Crystal  Symmetry  Case  Theory  Remark  Result
RbK3Po2  P-4m2  -  DFT (r2SCAN)  -  mean electronic relative permittivity 3.560; long-wavelength refractive index (mean over directions) 1.887
Ba4SeTe3  Cmmm, No. 65  under biaxial strain of +0.8% in the (001) plane  N12  -  mean electronic relative permittivity 5.735; long-wavelength refractive index (mean over directions) 2.395
magnesium silver indium selenide (Mg2AgInSe4)  I-42m, No. 121  -  EV93  -  mean electronic relative permittivity 5.486; long-wavelength refractive index (mean over directions) 2.342
Si2CN4  Aea2, No. 41  under biaxial strain of -1% in the (001) plane  EV93  -  mean electronic relative permittivity 3.400; long-wavelength refractive index (mean over directions) 1.844
CsKAuAs  P21/m  at 2 GPa  DFT-PBEsol  doubtful  mean electronic relative permittivity 8.259; long-wavelength refractive index (mean over directions) 2.874
potassium rubidium thallium iodide (KRb3Tl2I6)  C2, No. 5  -  DFT (r2SCAN)  -  mean electronic relative permittivity 3.332; long-wavelength refractive index (mean over directions) 1.825
K2HSeI  P21/m, No. 11  -  DFT-PBEsol  -  mean electronic relative permittivity 3.118; long-wavelength refractive index (mean over directions) 1.766
Ca2BaPAs  P4mm, No. 99  -  DFT-PBEsol  -  mean electronic relative permittivity 6.574; long-wavelength refractive index (mean over directions) 2.564; birefringence (extraordinary less ordinary index) 0.009
Cs2KAg3C6  C2/m  -  DFT-PBEsol  doubtful: it relaxed to a cell whose proportions differ from the given one's by over 8%  mean electronic relative permittivity 3.383; long-wavelength refractive index (mean over directions) 1.839
Lu2Si2Se7  C2/m, No. 12  -  r²SCAN+D3(BJ)  -  mean electronic relative permittivity 7.014; long-wavelength refractive index (mean over directions) 2.648
Ag2SiS3  C2/c, No. 15  -  DFT-PBEsol  doubtful  mean electronic relative permittivity 7.719; long-wavelength refractive index (mean over directions) 2.778
GaBAl4N6  Cm  -  DFT (r2SCAN)  -  mean electronic relative permittivity 4.602; long-wavelength refractive index (mean over directions) 2.145
Zn2CdMgTeSe3  Cm, No. 8  applied [010]–[001] shear of +1.5%  DFT-PBEsol  doubtful  mean electronic relative permittivity 7.124; long-wavelength refractive index (mean over directions) 2.669
Na2H2ClF3  Pm, No. 6  -  DFT (r2SCAN)  -  mean electronic relative permittivity 1.918; long-wavelength refractive index (mean over directions) 1.385
calcium titanium nitride (CaTiN2)  P4/nmm, No. 129  -  DFT (r2SCAN)  doubtful: two programs disagree under PBEsol  mean electronic relative permittivity 7.386; long-wavelength refractive index (mean over directions) 2.718
GeTiO4  Cc  on the lattice of GeSiO4  HLE16  -  mean electronic relative permittivity 3.010; long-wavelength refractive index (mean over directions) 1.735